Simulation summary

formula  system  method  remark  ⁷¹Ga C_Q [MHz]
low-density a-InGaZnO₄ model with ρ = 4.75 g·cm⁻³  Ga atom (bonded to 4 O at 1.79 to 1.95 Å), undefected host, quenched structure no. 4  r2SCAN with semicore states  such values missed their lab check; a learned potential made the glass  -22.8